DFT results

MgO3Se (Pnma) by r²SCAN => nearest-neighbour Se–O distance 1.72 Å, nearest-neighbour Mg–O distance 2.09 Å